## Cl-terminated m-HfO$_{2}$($\bar{1}$11) (9.2 Cl nm⁻²), reaction Hf(CH3COO)2* + 2 Cl* → Hf vacancy + HfCl2(CH3COO)2(g) at a top Hf atom (originally bonded to 4 O and 3 Cl), in-plane supercell area: 1.31 nm2
RPBE//r2SCAN+rVV10 results
remark: not checked against measurements; includes the strain of a crowded layer; may include a rearrangement of the surface
desorption energy of the etch product: -0.48 eV

## adsorbed HCHO on Ru(0001) bearing 1.3 preadsorbed 1,5-cyclooctadiene (cod) molecules per nm², 1.59 nm² cell, cod: 1,5-cyclooctadiene
RPBE//rev-vdW-DF2 results
remark: the same calculation in rev-vdW-DF2 missed its lab check on clean surfaces
adsorption energy (negative if bound): -0.57 eV

## hexagonal tantalum nitride (TaN) (space group P$\bar{6}$m2, #187), Ar$_{\mathrm{i}}$ center, Ar replaces N and the displaced N goes off-lattice (lowest-energy site), 6 Ta/4 N neighbours, vs. Ar gas
r2SCAN+rVV10 on rescaled r2SCAN geometries results
remark: not checked against measurements; the small cell strains the interstitial, raising its energy; a lower, broken-up form of the interstitial isn't counted
solution energy (without zero-point energy): 16.99 eV
solution energy (with zero-point energy from r2SCAN): 17.07 eV

## gallium arsenide (GaAs), Se$_{\mathrm{As}}$-V$_{\mathrm{As}}$, spin state with total moment 0 μB for defect charge +2 and 1 μB for defect charge +1
HISS results
remark: one charge is never the lowest (negative U); the pair isn't bound at some charges; one vibration describes it poorly; such barriers missed their lab check, and real ones can be far lower
Marcus capture barrier (electron capture at charge +2): 0.04 eV
classical capture barrier from the configuration-coordinate curves (hole capture at charge +1): 0.14 eV
Marcus capture barrier (hole capture at charge +1): 0.03 eV

## α-quartz SiO2(0001) with 9.7 geminal silanols per nm², ordered monolayer of the silanetriol C7H10O3Si (O-H* + R-Si(OH)3 → O-Si(OH)2R* + H2O, R = benzyl), 4.87 molecules per nm², 2 per cell
r2SCAN+rVV10 on rev-vdW-DF2 geometries results
remark: this kind of calculation missed its lab check; such changes were mostly too negative; the silanes aren't cross-linked; includes a rearrangement of the surface
change in work function on coating (the step in the vacuum level, with no band bending): -0.36 eV

## Ge, P$_{\mathrm{Ge}}$-V$_{\mathrm{Ge}}$, at the measured lattice, charge 0, spin 1/2, about Cs symmetry, nucleus: Ge with 3 Ge at 2.46 to 2.48 Å, with the most spin
DD-PBE0 on HSE06 geometries results
remark: probably depends on the cell's size; sensitive to the k-mesh; rough, as it's sensitive to the k-mesh; the isotropic part lacks core polarization
isotropic ⁷³Ge hyperfine coupling a: -138 MHz
axial ⁷³Ge hyperfine coupling b (A∥ = a + 2b): -11.5 MHz

## gallium nitride (GaN), Fe$_{\mathrm{Ga}}$-N$_{\mathrm{i}}$, charge -1, spin 3/2, about Cs symmetry, nucleus: Ga with 4 N at 1.91 to 1.98 Å, 3.24 Å from the atom with the most spin, mean of 2 alike
HSE06 hybrid DFT results
remark: the isotropic part lacks core polarization
isotropic ⁶⁹Ga hyperfine coupling a: 6.93 MHz
axial ⁶⁹Ga hyperfine coupling b (A∥ = a + 2b): 0.71 MHz

## cubic magnesium cadmium telluride (Mg$_{3}$CdTe$_{4}$) (space group P$\bar{4}$3m, #215), C$_{\mathrm{Mg}}$ center, ordered alloy
G₀W₀@r2SCAN + r2SCAN+rVV10 relaxation energies results
remark: spin-orbit coupling matters here, and is left out; a charge may not be stable; an unsure finite-size correction; the host's gap may be too narrow; not converged with the cell's size; not checked against measurements
transition level above valence band (-2/-3): 3.30 eV